## ScZrCu10 (Pmmm), neutral V_Cu center (site 4 of 5), periodic cell with 24 atoms
r²SCAN+SOC results
D(E) averaged from about 0.4 eV below to about 0.4 eV above EF: 0.637 states/eV per atom

## Mn3Pt5 (P2/m), neutral Mn vacancy (next to 2 Mn and 10 Pt), 32-atom cell
DFT-r2SCAN results
D(E) averaged from about 0.4 eV below to about 0.4 eV above EF: 0.568 states/eV per atom
spin polarization P close to the Fermi level: 1.21 %
total spin magnetic moment of the cell: 4.528 Bohr magnetons
maximum local spin moment: 4.159 Bohr magnetons

## Hf6Fe5Ni (C2/m), Os_Fe center (site 2 of 3), 1/10 substitution
r²SCAN+rVV10 results
D(E) averaged from about 0.4 eV below to about 0.4 eV above EF: 0.564 states/eV per atom

## CaLaCo4P4 (P4/mmm), neutral V_Ca center, periodic cell with 40 atoms
DFT-HSE06 results
D(E) averaged from about 0.4 eV below to about 0.4 eV above EF: 0.377 states/eV per atom
spin polarization P close to the Fermi level: 4.16 %
total spin magnetic moment of the cell: 14.73 Bohr magnetons
maximum local spin moment: 0.979 Bohr magnetons

## Rh3Cu4 (I4/mmm), Ag_Rh center (next to 8 Cu and 4 Rh), 16.7% Ag doping
DFT-HSE06 results
D(E) averaged from about 0.4 eV below to about 0.4 eV above EF: 0.440 states/eV per atom

## Sc3Au2CuZn3 (P31m), neutral Au vacancy, 27-atom cell
BLYP results
D(E) averaged from about 0.4 eV below to about 0.4 eV above EF: 0.711 states/eV per atom

## In12Se15S (R3m)
BEEF-vdW results
D(E) averaged from about 0.4 eV below to about 0.4 eV above EF: 0.182 states/eV per atom

## Sr3CaRh8 (Cm), neutral V_Sr center (next to 3 Ca, 12 Rh and 1 Sr), periodic cell with 36 atoms
DFT-r2SCAN results
remark: doubtful: the average over energy may be far from the value at the Fermi level itself, and can even change the other way
D(E) averaged from about 0.4 eV below to about 0.4 eV above EF: 1.052 states/eV per atom

## MgCuO2 (Cmme), Li_Cu center, 1/8 substitution
DFT-PBEsol results
D(E) averaged from about 0.4 eV below to about 0.4 eV above EF: 0.246 states/eV per atom

## Bi2Te3-type indium(III) telluride, Hg_In center, 1/14 substitution
r²SCAN+D3(BJ) results
D(E) averaged from about 0.4 eV below to about 0.4 eV above EF: 0.354 states/eV per atom

## α-tin, Cu_Sn center, 1/32 substitution
DFT (LDA) results
D(E) averaged from about 0.4 eV below to about 0.4 eV above EF: 0.263 states/eV per atom

## CrPt2Ni (P4/mmm), W_Cr center, 25% W doping
DFT-r2SCAN results
D(E) averaged from about 0.4 eV below to about 0.4 eV above EF: 0.836 states/eV per atom
spin polarization P close to the Fermi level: 26.55 %
total spin magnetic moment of the cell: 11.87 Bohr magnetons
maximum local spin moment: 3.283 Bohr magnetons

## La2Pt3AgSi4 (P-4m2)
HSEsol results
D(E) averaged from about 0.4 eV below to about 0.4 eV above EF: 0.338 states/eV per atom

## Ta4Mo3 (R-3m), neutral Mo_Ta center (site 2 of 2), periodic cell with 28 atoms
rMS-RPBEl results
D(E) averaged from about 0.4 eV below to about 0.4 eV above EF: 0.727 states/eV per atom

## Sr2AuGa4Ge3 (P-4m2)
r²SCAN+SOC results
D(E) averaged from about 0.4 eV below to about 0.4 eV above EF: 0.286 states/eV per atom

## Y6PdBi2 (P31m), neutral Bi vacancy, 27-atom cell
r²SCAN+rVV10+SOC results
D(E) averaged from about 0.4 eV below to about 0.4 eV above EF: 1.187 states/eV per atom

## Zr2Nb3Fe (R-3m), Mo_Fe center, 1/4 substitution
DFT-PBEsol results
D(E) averaged from about 0.4 eV below to about 0.4 eV above EF: 0.990 states/eV per atom

## Pt6PdNi (P4/mmm)
DFT-r2SCAN results
remark: doubtful: the run may have ended in a false, metastable or unconverged electronic or spin state
D(E) averaged from about 0.4 eV below to about 0.4 eV above EF: 1.196 states/eV per atom
spin polarization P close to the Fermi level: -22.56 %
maximum local spin moment: 1.091 Bohr magnetons

## CaAuBi (R-3m), neutral Au_Bi center, periodic cell with 24 atoms
DFT-PBEsol results
D(E) averaged from about 0.4 eV below to about 0.4 eV above EF: 0.252 states/eV per atom

## Zr3NbCu2 (P4/mmm), neutral Nb vacancy, 24-atom cell
rev-vdW-DF2 results
D(E) averaged from about 0.4 eV below to about 0.4 eV above EF: 1.187 states/eV per atom

## W3Mo (C2/m), neutral V_W center (site 3 of 3), periodic cell with 32 atoms
r²SCAN+D3(BJ)-ATM results
D(E) averaged from about 0.4 eV below to about 0.4 eV above EF: 0.479 states/eV per atom

## Zr8N7 (C2/m), S_N center (site 4 of 4), 1/14 substitution
DFT-HSE06 results
D(E) averaged from about 0.4 eV below to about 0.4 eV above EF: 0.305 states/eV per atom

## Cr2InS4 (I4_1/amd)
DFT-PBEsol results
D(E) averaged from about 0.4 eV below to about 0.4 eV above EF: 0.482 states/eV per atom
spin polarization P close to the Fermi level: -1.38 %
maximum local spin moment: 2.770 Bohr magnetons

## D022 vanadium trialuminide, Gd_V center, 1/9 substitution
DFT-HSE06 results
remark: doubtful
D(E) averaged from about 0.4 eV below to about 0.4 eV above EF: 0.173 states/eV per atom
spin polarization P close to the Fermi level: -45.37 %

## Cs2NbI6 (Fm-3m)
r²SCAN+rVV10 results
D(E) averaged from about 0.4 eV below to about 0.4 eV above EF: 0.796 states/eV per atom

## Ti6Rh7Al16 (Fm-3m)
HISS results
D(E) averaged from about 0.4 eV below to about 0.4 eV above EF: 0.376 states/eV per atom

## Y4BiTe3 (I4/mmm), neutral Bi_Te center (site 1 of 2), periodic cell with 40 atoms
DFT-r2SCAN results
remark: doubtful: the average over energy may be far from the value at the Fermi level itself, and can even change the other way
D(E) averaged from about 0.4 eV below to about 0.4 eV above EF: 0.487 states/eV per atom

## La6Pd13Zn4 (Im-3m), Pt substituting for Pd (6-fold site), 1 in 26
DFT-HSE06 results
D(E) averaged from about 0.4 eV below to about 0.4 eV above EF: 0.325 states/eV per atom

## MgScAu4Al2 (R-3m), neutral Au_Al center, periodic cell with 32 atoms
DFT-PBEsol results
D(E) averaged from about 0.4 eV below to about 0.4 eV above EF: 0.386 states/eV per atom

## W2MnB2 (P4/mbm), Re substituting for Mn, 1 in 6
HSE12 results
remark: not the ground state
D(E) averaged from about 0.4 eV below to about 0.4 eV above EF: 0.255 states/eV per atom
spin polarization P close to the Fermi level: 17.13 %
total spin magnetic moment of the cell: 15.28 Bohr magnetons
maximum local spin moment: 3.596 Bohr magnetons

## Ba2CuO4 (I4/mmm), Ag_Cu center, 1/5 substitution
DFT-r2SCAN results
D(E) averaged from about 0.4 eV below to about 0.4 eV above EF: 0.481 states/eV per atom

## YbPd5 (P6/mmm)
LAK results
D(E) averaged from about 0.4 eV below to about 0.4 eV above EF: 0.756 states/eV per atom